DFT results

According to RPBE//rev-vdW-DF2, the reaction Ni(Me-amd)2(g) + 7 CH3CH2OH(g) → Ni(s) + 7 CH2CHOH(g) + 2 N2(g) + 8 CH4(g) (Me-amd: N,N'-dimethylacetamidinate) (remark: this method missed its lab check, putting depositions too far uphill) has a reaction energy (electronic) of -0.27 eV, a Gibbs free energy of reaction at 200 °C and 1 bar partial pressure of each gas of -7.24 eV, a Gibbs free energy of reaction at 300 °C and 1 bar partial pressure of each gas of -8.49 eV and a Gibbs free energy of reaction at 400 °C and 1 bar partial pressure of each gas of -9.73 eV.
According to optB88-vdW//rev-vdW-DF2, the reaction Mo(C6H6)2(g) + 2 SiH3CH3(g) → MoSi2(s) + 7 C2H2(g) + 5 H2(g) (remark: this method missed its lab check, putting depositions too far uphill) has a reaction energy (electronic) of 15.02 eV, a Gibbs free energy of reaction at 200 °C and 1 bar partial pressure of each gas of 7.63 eV, a Gibbs free energy of reaction at 300 °C and 1 bar partial pressure of each gas of 6.30 eV and a Gibbs free energy of reaction at 400 °C and 1 bar partial pressure of each gas of 4.96 eV.
At the r2SCAN+rVV10//rev-vdW-DF2 level, W(s) growth from the gas-phase reactants WCl5 + 5 SiH(CH3)3 with 5 SiCl(CH3)3 and 5/2 H2 as gaseous by-products (remark: this method missed its lab check, putting depositions too far uphill) shows a reaction energy (electronic) of -4.62 eV, a Gibbs free energy of reaction at 200 °C and 1 bar partial pressure of each gas of -5.27 eV, a Gibbs free energy of reaction at 300 °C and 1 bar partial pressure of each gas of -5.39 eV and a Gibbs free energy of reaction at 400 °C and 1 bar partial pressure of each gas of -5.52 eV.
According to optB88-vdW//rev-vdW-DF2, the reaction Al(C2H5)3(g) + 1/3 [CuCl]3(g) → Cu(s) + Al(C2H5)2Cl(g) + 1/2 C2H4(g) + 1/2 C2H6(g) (remark: this method missed its lab check, putting depositions too far uphill) has a reaction energy (electronic) of -1.36 eV, a Gibbs free energy of reaction at 200 °C and 1 bar partial pressure of each gas of -1.72 eV, a Gibbs free energy of reaction at 300 °C and 1 bar partial pressure of each gas of -1.79 eV and a Gibbs free energy of reaction at 400 °C and 1 bar partial pressure of each gas of -1.87 eV.